DFT results

CrCu5 (space group Cmmm) / GGA-PBEsol / density 8.639 g/cm³ / mean distance to the nearest neighbour 2.527 Å / lattice constant a 3.667 Å / lattice constant b 10.76 Å / lattice constant c 3.603 Å / mean distance from the Cu site to its 12 nearest neighbours 2.557 Å
Ru6In5P (space group Immm) / r²SCAN / density 10.64 g/cm³ / mean distance to the nearest neighbour 2.615 Å / lattice constant a 4.444 Å / lattice constant b 6.392 Å / lattice constant c 13.31 Å / mean distance from the In site to its 14 nearest neighbours 2.940 Å
MnRu4Sn3 (space group I4/mmm) / GGA-PBEsol / density 10.97 g/cm³ / mean distance to the nearest neighbour 2.696 Å / lattice constant a 4.446 Å / lattice constant c 12.49 Å / mean distance from the Sn site to its first shell of neighbours 2.860 Å
C14H10As4 (space group P-1) / r2SCAN+D3(BJ) / density 2.314 g/cm³ / mean distance to the nearest neighbour 1.246 Å / lattice constant a 7.100 Å / lattice constant b 7.104 Å / lattice constant c 8.255 Å / mean distance from the As site to its 2 nearest neighbours 2.183 Å
NpCuTe2 (space group P21/c) / GGA-PBEsol / density 9.781 g/cm³ / mean distance to the nearest neighbour 2.681 Å / lattice constant b 7.813 Å / lattice constant c 7.555 Å / β of the conventional cell 94.61 ° / mean distance from the Te site to its first shell of neighbours 2.861 Å
Ag6InGe (space group Fmmm) / r²SCAN / density 9.601 g/cm³ / mean distance to the nearest neighbour 2.872 Å / lattice constant a 5.995 Å / lattice constant b 8.284 Å / lattice constant c 11.63 Å / mean distance from the Ag site to its 10 nearest neighbours 2.931 Å
FePSe (space group Immm) / GGA-PBEsol / density 6.525 g/cm³ / mean distance to the nearest neighbour 2.392 Å / lattice constant a 3.235 Å / lattice constant b 4.805 Å / lattice constant c 10.86 Å / mean distance from the Fe site to its 9 nearest neighbours 2.458 Å; vs observed: FePSe (arsenopyrite type, P21/c): density 6.2 g/cm³ (298 K, X-ray density)
Sc5RuAg4 (space group P4/mmm) / r²SCAN / density 6.580 g/cm³ / mean distance to the nearest neighbour 2.894 Å / lattice constant a 3.317 Å / lattice constant c 17.37 Å / mean distance from the Ru site to its 8 nearest neighbours 2.791 Å
KCoSe2 (space group C2/c) / GGA-PBEsol (remark: not the ground state) / density 4.449 g/cm³ / mean distance to the nearest neighbour 2.518 Å / lattice constant a 6.959 Å / lattice constant b 11.07 Å / lattice constant c 5.390 Å / β of the conventional cell 113.1 °
Ti4S2Te3Se3 (space group Pm) / r2SCAN+rVV10 / density 5.102 g/cm³ / mean distance to the nearest neighbour 2.549 Å / lattice constant a 6.139 Å / lattice constant b 3.544 Å / lattice constant c 13.28 Å / β of the conventional cell 99.64 °
Pd3Cu2 (space group R-3m) / GGA-PBEsol / density 11.06 g/cm³ / mean distance to the nearest neighbour 2.570 Å / lattice constant a 2.687 Å / lattice constant c 32.16 Å / mean distance from the Pd site to its 12 nearest neighbours 2.703 Å
MnCu4In3 (space group P3m1) / r²SCAN / density 7.952 g/cm³ / mean distance to the nearest neighbour 2.631 Å / lattice constant a 3.049 Å / lattice constant c 16.95 Å / mean distance from the Mn site to its 12 nearest neighbours 2.826 Å